Computed values

compound; symmetry; theory; remark; result
NaSrZrSbO6; F-43m; HSE06 hybrid DFT; -; "theoretical lowest direct bandgap 5.51 eV; theoretical energy gap including spin-orbit interaction 5.47 eV"
Ti11ReB24(01-12); R-3m; r2SCAN meta-GGA; -; vacuum work function 3.9 eV
Y3Ni; Pnma; r2SCAN meta-GGA; -; "theoretical density 5.06 g/cm³; formation energy with respect to competing phases -10 meV atom⁻¹; cohesive energy (E_coh) 4.46 eV atom⁻¹; density of states at the Fermi level 0.95 per eV per atom"
Ba3VO5; I4/mcm; Slack's formula on r²SCAN+U's elastic constants; -; lattice thermal conductivity at 300 K from the Slack model 2.3 W m⁻¹ K⁻¹
TmNbSi(001); P4/nmm; r2SCAN meta-GGA; -; specific surface energy 1.1 J/m2
Y3Pd2Ge3; Cmcm; r2SCAN meta-GGA; -; magnetic moment per atom 0.0 μ_B/atom
FeNi8; C2/m; r2SCAN meta-GGA; -; E_f 0.0 eV atom⁻¹
In2SiTe6; C2/c; r2SCAN meta-GGA; -; "theoretical density 4.75 g/cm³; formation energy with respect to competing phases 96 meV atom⁻¹; cohesive energy (E_coh) 2.77 eV atom⁻¹"
InGaTe; Cmcm; r²SCAN+rVV10; -; mean atomic volume 30 A^3/atom
MoRh2; Pnma; r2SCAN meta-GGA; -; mean atomic volume 14 A^3/atom
Ca3SnSe4; R-3m; r²SCAN+rVV10; -; "theoretical density 4.38 g/cm³; formation energy with respect to competing phases 36 meV atom⁻¹; cohesive energy (E_coh) 4.45 eV atom⁻¹"
Hf4ON(111); P2/m; r²SCAN+rVV10; -; vacuum work function 4.0 eV
LuScRh2; Fm-3m; r2SCAN meta-GGA; -; E_f -1.0 eV atom⁻¹
Zr6ON(0001); R-3; r2SCAN meta-GGA; -; vacuum work function 4.1 eV
zinc germanate; R-3; a search for surface states (r²SCAN); may differ on a face or cut of like energy; "theoretical extent of unoccupied surface states into the band gap 0.00 eV; theoretical band gap narrowing due to occupied surface states 0.77 eV; theoretical portion of the bandgap spanned by surface states 0.77 eV"
MnNi6Zn; Fm-3m; r2SCAN meta-GGA; -; "theoretical density 8.87 g/cm³; formation energy with respect to competing phases 26 meV atom⁻¹; cohesive energy (E_coh) 4.22 eV atom⁻¹; density of states at the Fermi level 0.53 per eV per atom"